First-principles data

TiHf$_{4}$C$_{5}$ (No. 87) by PBEsol+DMFT at 600 K with a fixed double counting, paramagnetic => DMFT gap in the paramagnetic phase 0.0 eV, m*/m$_{band}$ (DMFT) 1.01, γ$_{DMFT}$ per f.u. 3.2 mJ/(mol K²), largest DMFT instantaneous local moment m$_{inst}$ along the spin quantisation axis 1.48 μ_B, largest dynamically screened local magnetic moment along a single axis in the paramagnetic phase (DMFT) 0.00 μ_B
GaZnTi$_{2}$ (No. 123) by PBEsol+DMFT at 600 K with a fixed double counting, paramagnetic => DMFT gap in the paramagnetic phase 0.0 eV, m*/m$_{band}$ (DMFT) 1.46, γ$_{DMFT}$ per f.u. 13.4 mJ/(mol K²), largest DMFT instantaneous local moment m$_{inst}$ along the spin quantisation axis 1.70 μ_B, largest dynamically screened local magnetic moment along a single axis in the paramagnetic phase (DMFT) 0.39 μ_B
TaTiN (No. 129), double counting: following, bands: r2scan, kelvin: 600 by r2SCAN+DMFT at 600 K, paramagnetic => DMFT gap in the paramagnetic phase 0.0 eV, m*/m$_{band}$ (DMFT) 1.06, long-time local moment from DMFT 0.06 μ_B, equal-time local moment from DMFT 1.445 μ_B
LaNiPN (P4/nmm) by r2SCAN+DMFT at 600 K with a fixed double counting, paramagnetic => DMFT gap in the paramagnetic phase 0.0 eV, m*/m$_{band}$ (DMFT) 1.11
MnMo$_{2}$B$_{2}$ (No. 127), double counting: fixed, kelvin: 600 by r2SCAN+DMFT at 600 K with a fixed double counting, paramagnetic => DMFT gap in the paramagnetic phase 0.0 eV, largest DMFT instantaneous local moment m$_{inst}$ along the spin quantisation axis 2.51 μ_B
nickeline (NiAs) (No. 194) by PBEsol+DMFT at 600 K with a fixed double counting, paramagnetic => DMFT gap in the paramagnetic phase 0.0 eV, m*/m$_{band}$ (DMFT) 1.21, γ$_{DMFT}$ per f.u. 2.6 mJ/(mol K²), largest DMFT instantaneous local moment m$_{inst}$ along the spin quantisation axis 1.01 μ_B, largest dynamically screened local magnetic moment along a single axis in the paramagnetic phase (DMFT) 0.05 μ_B; vs expt.: band gap 0 eV (niccolite, metallic, no gap)
CoFe$_{6}$Ge (No. 160), double counting: fixed, bands: pbesol, kelvin: 600 by PBEsol+DMFT at 600 K with a fixed double counting, paramagnetic => DMFT gap in the paramagnetic phase 0.0 eV, largest dynamically screened local magnetic moment along a single axis in the paramagnetic phase (DMFT) 2.37 μ_B, largest DMFT instantaneous local moment m$_{inst}$ along the spin quantisation axis 2.64 μ_B
Fe$_{3}$VSi$_{2}$ (No. 164) by r2SCAN+DMFT at 600 K with a fixed double counting, paramagnetic => DMFT gap in the paramagnetic phase 0.0 eV, largest DMFT instantaneous local moment m$_{inst}$ along the spin quantisation axis 1.73 μ_B, largest dynamically screened local magnetic moment along a single axis in the paramagnetic phase (DMFT) 0.62 μ_B